Simulation summary

Within r²SCAN+rVV10, tetragonal Rb2ZrAs2 (P42/mcm, No. 132) is found to have a static dielectric constant of 12.7.
monoclinic Ti3TeO8 (P2/c, No. 13) was studied in HSE, where its static dielectric constant equals 76.5.